Simulation summary

Within DFT (PBE), the yttrium scandium nitride Y2Sc3N5 (#166) (-4.5% (0001) biaxial strain, out-of-plane dimension fixed) is found to have an elastic strain energy of 80.55 meV/atom and a direction-averaged in-plane stress σ_ip (positive for tension) of -24.36 GPa. the niobium tungsten molybdenum selenide Nb2WMoSe8 (#44) (-4.5% isotropic strain within the (010) plane) was studied in PBE+D3(BJ), where its elastic strain energy equals 59.38 meV/atom and its direction-averaged in-plane stress σ_ip (positive for tension) equals -10.73 GPa.